DFT results

Zr₂S₂SeTe (space group Pm), 2D form, 1 layer by r2SCAN+D3(BJ)-ATM => electron affinity χ 5.00 eV
Ta₂O₅(010) surface (space group Pmmn), 19.7 Å film by HSE06@PBE => electron affinity χ 3.94 eV; vs lab value: Ta2O5 (phase not stated): electron affinity 3.3 eV
GeSi₃(112̄0) surface (space group R3m), 3.9 Å film, hydrogen-capped by AM05 => electron affinity χ 2.85 eV
Ga₂InAsSb₂(112̄0) surface (space group P3m1), 6.5 Å film by DFT (PBEsol) => electron affinity χ 4.63 eV
Cs₂PdI₆(100) surface (space group I4/mmm), 13.8 Å film by DFT (PBE) => electron affinity χ 5.39 eV
GaAlInP₃(112̄0) surface (space group P3m1), 7.9 Å film by PBEsol+D3(BJ) => electron affinity χ 4.19 eV
InGa2P3 (space group I-4m2), (100) surface, 7.9 Å film by HSE06@PBE => electron affinity χ 3.83 eV
Ga2TeS, sheet by PBE+D4 (remark: doubtful) => electron affinity χ 4.13 eV